Formula & Space group & Theory & Result \\
\hline
Sr2VMoO6 & Pmmm & r2SCAN+U & V 3d PDOS per atom integrated over occupied states 3.0; barycentre of the filled part of the V 3d band referenced to the valence band edge E_v -3.40 eV; Mo 4d PDOS per atom integrated over occupied states 3.7; barycentre of the filled part of the Mo 4d band referenced to the valence band edge E_v -5.09 eV; O 2p PDOS per atom integrated over occupied states 5.1; barycentre of the filled part of the O 2p band referenced to the valence band edge E_v -4.33 eV \\
dhcp Sm & - & r²SCAN & Sm 5d PDOS per atom integrated over occupied states 2.2; occupied Sm 5d band center relative to the Fermi level -0.94 eV \\